Simulation summary

When the reaction N-H* + Ni(iPr-amd)2 → N-Ni(iPr-amd)* + HiPr-amd (first ligand exchange; iPr-amd = N,N'-diisopropylacetamidinato) on β-Si3N4(0001) surface with 6.0 NH2/nm² and 6.0 NH/nm² (1.50 nm² simulation cell) is calculated with r2SCAN+rVV10, the H-N distance at the transition state (a bond that the reaction forms) is 1.27 Å, the Ni-N distance at the transition state (a bond that the reaction forms) is 2.19 Å, the N-H distance at the transition state (a bond that the reaction breaks) is 1.32 Å, the Ni-N distance at the transition state (a bond that the reaction breaks, shorter of two) is 2.05 Å, the Ni-N distance at the transition state (a bond that the reaction breaks, longer of two) is 3.05 Å and the lower bound on the transition state's imaginary frequency is 992 cm-1.
We ran r2SCAN+rVV10 on the reaction O-Zr(NMe2)3* + H2O → O-Zr(NMe2)2(OH)* + HNMe2 (co-reactant's ligand exchange; following O-H* + Zr(NMe2)4 → O-Zr(NMe2)3* + HNMe2; the grafted Zr is bonded to two O and one OH of the surface) on monoclinic ZrO2(001) bearing 7.5 bridging OH per nm² (hydroxylated) (computational cell spanning 1.07 nm^2) and found that its H-N distance at the transition state (a bond that the reaction forms) is 1.56 Å, its Zr-O distance at the transition state (a bond that the reaction forms) is 2.32 Å, its O-H distance at the transition state (a bond that the reaction breaks) is 1.07 Å and its Zr-N distance at the transition state (a bond that the reaction breaks) is 2.23 Å.